Simulation summary

When Nb6HfCr5Se18 (P-31m, No. 162) is calculated with r2SCAN, the K0 is 67 GPa. When P2ON2F2 (Fdd2, No. 43) is calculated with diffusion Monte Carlo on cohesion (with LDA's fixed nodes), the atomisation energy per atom calculated with diffusion QMC is 4.62 eV per atom. We ran r2SCAN+rVV10 on FeScGeSe5 (P-1) and found that its magnetic moment is 0.01 μB per atom. When KMgFe(PO4)2 (P21/c) is calculated with r2SCAN+U, the K0 is 64 GPa.